First-principles data

We ran PBE0-D3(BJ)//ωB97X-D3(BJ) on the product complex of the gas-phase protolysis Ni(acac)2 + HI → Ni(acac)I + Hacac (triplet; Hacac: acetylacetone (enol), acac: acetylacetonate) (remark: not checked against measurements; a ground state's spin is unsure) and found that its enthalpy change from the free reactants at 298 K is -86.5 kJ mol⁻¹.

We ran ωB97M-V//ωB97X-D3(BJ) on the reactant-side complex (gas-phase ligand exchange, Mo(CH3)Cl4 + Al(CH3)3 → Mo(CH3)2Cl3 + Al(CH3)2Cl) (calculated as a doublet) (remark: not checked against measurements) and found that its enthalpy change from the free reactants at 298 K is -36.4 kJ mol⁻¹.

We ran ωB97M-V//ωB97X-D3(BJ) on an intermediate of the gas-phase ligand exchange Rh(EtCp)(CO)2 + Al(CH3)3 → Rh(CH3)(CO)2 + Al(EtCp)(CH3)2 (singlet, with both the old and the new bonds) (remark: not checked against measurements) and found that its enthalpy change from the free reactants at 298 K is 21.0 kJ mol⁻¹.

We ran r2SCAN-D4//ωB97X-D3(BJ) on the reactant-side complex (gas-phase protolysis, TaBr4F + HF → TaBr3F2 + HBr) (S = 0) (remark: not checked against measurements) and found that its enthalpy change from the free reactants at 298 K is -30.0 kJ mol⁻¹.

When the Al(CH3)2Cl·HN(CH3)2 adduct preceding gas-phase protolysis to Al(N(CH3)2)(CH3)Cl and CH4 (S = 0) is calculated with PBE0-D3(BJ)//ωB97X-D3(BJ) (remark: not checked against measurements), the enthalpy change from the free reactants at 298 K is -133.9 kJ mol⁻¹.

When the post-reactive complex for HfH(CH3O)3 + AlH3 → HfH2(CH3O)2 + AlH2(CH3O) (ligand exchange, gas phase) (S = 0) is calculated with r2SCAN-D4//ωB97X-D3(BJ) (remark: not checked against measurements), the enthalpy change from the free reactants at 298 K is -151.8 kJ mol⁻¹.

We ran ωB97M-V//ωB97X-D3(BJ) on the reactant-side complex (gas-phase protolysis, MoH3Cl + H2 → MoH4 + HCl) (2S+1 = 3) (remark: not checked against measurements) and found that its enthalpy change from the free reactants at 298 K is -42.6 kJ mol⁻¹.

We ran PW6B95-D3(BJ)//ωB97X-D3(BJ) on the product complex of the gas-phase abstraction Ni(tmeda)Cl2 + F → Ni(CH3N(CH2)CH2CH2N(CH3)CH3)Cl2 + HF (doublet; tmeda: tetramethylethylenediamine) (remark: not checked against measurements; spin-contaminated) and found that its enthalpy change from the free reactants at 298 K is -270.7 kJ mol⁻¹.

When the product complex of the gas-phase ligand exchange BBr2CH3 + Al(CH3)3 → BBr(CH3)2 + Al(CH3)2Br (singlet) is calculated with PW6B95-D3(BJ)//ωB97X-D3(BJ) (remark: not checked against measurements), the enthalpy change from the free reactants at 298 K is -166.4 kJ mol⁻¹.

When the product complex of the gas-phase ligand exchange RhCl(PF3)2 + SiH2I2 → RhI(PF3)2 + SiH2ClI (singlet) is calculated with r2SCAN-D4//ωB97X-D3(BJ) (remark: not checked against measurements), the enthalpy change from the free reactants at 298 K is -149.9 kJ mol⁻¹.

When the reactant-side complex (gas-phase ligand exchange, WO(CH3)F3 + Al(CH3)3 → WO(CH3)2F2 + Al(CH3)2F) (S = 0) is calculated with PBE0-D3(BJ)//ωB97X-D3(BJ) (remark: not checked against measurements), the enthalpy change from the free reactants at 298 K is -34.6 kJ mol⁻¹.

When the reactant complex of the gas-phase abstraction Ti(N(CH3)2)2Cl2 + CH3 → Ti(CH3NCH2)(N(CH3)2)Cl2 + CH4 (calculated as a doublet) is calculated with r2SCAN-D4//ωB97X-D3(BJ) (remark: not checked against measurements), the enthalpy change from the free reactants at 298 K is -5.5 kJ mol⁻¹.

We ran PW6B95-D3(BJ)//ωB97X-D3(BJ) on the product complex of the gas-phase protolysis Rh(C2H4)2(acac) + HBr → Rh(C2H4)2Br + Hacac (singlet; Hacac: acetylacetone (enol), acac: acetylacetonate) (remark: not checked against measurements) and found that its enthalpy change from the free reactants at 298 K is -58.4 kJ mol⁻¹.

We ran r2SCAN-D4//ωB97X-D3(BJ) on the reactant-side complex (gas-phase ligand exchange, NiHCl + AlH3 → NiH2 + AlH2Cl) (2S+1 = 3) (remark: not checked against measurements) and found that its enthalpy change from the free reactants at 298 K is -184.9 kJ mol⁻¹.

When the product complex of the gas-phase ligand exchange WBr5 + Al(C2H5)3 → W(C2H5)Br4 + Al(C2H5)2Br (doublet) is calculated with r2SCAN-D4//ωB97X-D3(BJ) (remark: not checked against measurements; strong spin-orbit coupling is left out), the enthalpy change from the free reactants at 298 K is -151.3 kJ mol⁻¹.

We ran PBE0-D3(BJ)//ωB97X-D3(BJ) on the product complex of the gas-phase ligand exchange Hf(N(CH3)2)3Cp + Al(CH3)3 → Hf(N(CH3)2)2(CH3)Cp + Al(N(CH3)2)(CH3)2 (S = 0) (remark: not checked against measurements) and found that its enthalpy change from the free reactants at 298 K is -123.7 kJ mol⁻¹.

We ran ωB97M-V//ωB97X-D3(BJ) on the reactant complex of the gas-phase oxidative addition Ru(acac)2(CO) + N2H4 → Ru(acac)2(NH2)2(CO) (singlet; acac: acetylacetonate) (remark: not checked against measurements) and found that its enthalpy change from the free reactants at 298 K is -145.1 kJ mol⁻¹.

We ran ωB97M-V//ωB97X-D3(BJ) on the product complex of the gas-phase ligand exchange Sc(Me-amd)Cp2 + SiH2Cl2 → ScCp2Cl + SiH2ClN(C(CH3)(NCH3))(CH3) (singlet; Me-amd: N,N'-dimethylacetamidinate) (remark: not checked against measurements) and found that its enthalpy change from the free reactants at 298 K is -68.7 kJ mol⁻¹.

When the reactant-side complex (gas-phase protolysis, TaClF4 + HCl → TaCl2F3 + HF) (S = 0) is calculated with r2SCAN-D4//ωB97X-D3(BJ) (remark: not checked against measurements), the enthalpy change from the free reactants at 298 K is -28.0 kJ mol⁻¹.

When the reactant complex of the gas-phase abstraction Cu(dmap)2 + OH → Cu(CH3N(CH3)CH2C(CH3)O)(dmap) + H2O (singlet; dmap: 1-dimethylamino-2-propoxide) is calculated with PBE0-D3(BJ)//ωB97X-D3(BJ) (remark: not checked against measurements), the enthalpy change from the free reactants at 298 K is -93.7 kJ mol⁻¹.

When the post-reactive complex for MoOCl4 + In(CH3)3 → MoO(CH3)Cl3 + In(CH3)2Cl (ligand exchange, gas phase) (S = 0) is calculated with PW6B95-D3(BJ)//ωB97X-D3(BJ) (remark: not checked against measurements), the enthalpy change from the free reactants at 298 K is -151.0 kJ mol⁻¹.

We ran PW6B95-D3(BJ)//ωB97X-D3(BJ) on the product complex formed when YCl3 exchanges ligands with Al(N(CH3)2)3 in the gas phase, giving Y(N(CH3)2)Cl2 and Al(N(CH3)2)2Cl (S = 0) (remark: not checked against measurements) and found that its enthalpy change from the free reactants at 298 K is -229.4 kJ mol⁻¹.

When the product complex of the gas-phase ligand exchange Al(CH3)F2 + Al(CH3)3 → Al(CH3)2F + Al(CH3)2F (S = 0) is calculated with r2SCAN-D4//ωB97X-D3(BJ) (remark: not checked against measurements), the enthalpy change from the free reactants at 298 K is -203.1 kJ mol⁻¹.

When the reactant complex of the gas-phase oxidative addition Ru(CH3)Cp(CO) + HBr → RuH(CH3)CpBr(CO) (S = 0) is calculated with PW6B95-D3(BJ)//ωB97X-D3(BJ) (remark: not checked against measurements), the enthalpy change from the free reactants at 298 K is -53.4 kJ mol⁻¹.

When the product complex of the gas-phase protolysis Ir(hfac)(CO)2 + HCl → IrCl(CO)2 + Hhfac (singlet; Hhfac: hexafluoroacetylacetone (enol), hfac: hexafluoroacetylacetonate) is calculated with PBE0-D3(BJ)//ωB97X-D3(BJ) (remark: not checked against measurements), the enthalpy change from the free reactants at 298 K is -8.0 kJ mol⁻¹.

When the reactant-side complex (gas-phase ligand exchange, MoI4 + SiCl4 → MoClI3 + SiCl3I) (2S+1 = 3) is calculated with PBE0-D3(BJ)//ωB97X-D3(BJ) (remark: not checked against measurements), the enthalpy change from the free reactants at 298 K is -14.5 kJ mol⁻¹.

When the reactant-side complex (gas-phase protolysis, Ga(C2H5)(CH3O)2 + CH3OH → Ga(CH3O)3 + C2H6) (S = 0) is calculated with PW6B95-D3(BJ)//ωB97X-D3(BJ) (remark: not checked against measurements), the enthalpy change from the free reactants at 298 K is -62.3 kJ mol⁻¹.

When the reactant-side complex (gas-phase protolysis, RhCl(PF3)2 + H2O2 → Rh(OOH)(PF3)2 + HCl) (S = 0) is calculated with PBE0-D3(BJ)//ωB97X-D3(BJ) (remark: not checked against measurements), the enthalpy change from the free reactants at 298 K is -97.3 kJ mol⁻¹.

When the reactant-side complex (gas-phase ligand exchange, IrHF5 + SiH4 → IrH2F4 + SiH3F) (S = 3/2) is calculated with r2SCAN-D4//ωB97X-D3(BJ) (remark: not checked against measurements; strong spin-orbit coupling is left out), the enthalpy change from the free reactants at 298 K is -1.4 kJ mol⁻¹.

We ran PBE0-D3(BJ)//ωB97X-D3(BJ) on the reactant complex of the gas-phase addition Nb((CH3)3CN)(N(CH3)2)3 + BH3 → NbH(BH2NC(CH3)3)(N(CH3)2)3 (S = 0) (remark: not checked against measurements) and found that its enthalpy change from the free reactants at 298 K is -204.3 kJ mol⁻¹.

When the reactant complex for gas-phase oxidative addition of N2H4 to RhCl3 to give Rh(NH2)2Cl3 (S = 0) is calculated with PW6B95-D3(BJ)//ωB97X-D3(BJ) (remark: not checked against measurements; a ground state's spin is unsure), the enthalpy change from the free reactants at 298 K is -175.4 kJ mol⁻¹.

When the reactant complex of the gas-phase ligand exchange Pt(CH3)2(cod) + AlI3 → Pt(CH3)(cod)I + Al(CH3)I2 (singlet; cod: 1,5-cyclooctadiene) is calculated with PW6B95-D3(BJ)//ωB97X-D3(BJ) (remark: not checked against measurements), the enthalpy change from the free reactants at 298 K is -103.8 kJ mol⁻¹.